Task: estimate the PBE result for sodium iodide (NaI) [Fm-3m, cubic].
Answer: isotropic shear modulus 8.37 GPa, isotropic Young's modulus 21.2 GPa, isotropic Poisson's ratio 0.267, elastic constant C11 29.6 GPa, elastic constant C12 7.9 GPa and elastic constant C13 7.9 GPa
Experiment gives it a shear modulus of 8.5 GPa (cubic, 293 K, polycrystal average from single-crystal data), a Young's modulus of 22 GPa, a Poisson's ratio of 0.27 (cubic, 293 K, polycrystal average from single-crystal data), a C11 of 30.35 GPa (single crystal) and a C12 of 9 GPa (cubic, single crystal, 298 K).